First-principles data

We ran r2SCAN+rVV10 on a surface Ru atom (bonded to 6 Al and 4 Ru, and to C and O of the adsorbate; 0.1 Å above the adsorbate-free surface's top heavy atom) beside intact adsorbed HCHO on RuAl(110) (clean surface) (at a coverage of 1.00/nm²) and found that its Ru-Al bond length (min) is 2.54 Å, its longest Ru–Al bond is 2.72 Å, its shortest Ru-Ru bond distance is 2.85 Å, its longest Ru–Ru bond is 3.05 Å, its Ru–C bond length to the adsorbate is 2.14 Å and its Ru–O bond length to the adsorbate is 2.24 Å.